formula  symmetry  method  result
Na3Np2VN6  C2/m  r2SCAN  nearest-neighbour bond length d(V–N) 2.14 angstrom; nearest-neighbour bond length d(Np–N) 2.18 angstrom; nearest-neighbour bond length d(Na–N) 2.53 angstrom
LaRhPtGe2  P4/nmm  r2SCAN  number of electrons in occupied 5d states per La atom 2.1; centroid of the occupied La 5d PDOS (EF = 0) -2.89 eV; number of electrons in occupied 4f states per La atom 0.2; centroid of the occupied La 4f PDOS (EF = 0) -2.18 eV; number of electrons in occupied 4d states per Rh atom 8.4; centroid of the occupied Rh 4d PDOS (EF = 0) -2.92 eV
monoclinic SrMg3Zn  No. 11  r2SCAN  volume 25.8 Å³/atom
monoclinic Ag2CuAlF6  No. 12  r2SCAN  number of electrons in occupied 4d states per Ag atom 9.9; occupied Ag 4d band center relative to the valence band maximum -1.90 eV; number of electrons in occupied 3d states per Cu atom 9.6; occupied Cu 3d band center relative to the valence band maximum -0.89 eV; number of electrons in occupied 3p states per Al atom 0.5; occupied Al 3p band center relative to the valence band maximum -5.74 eV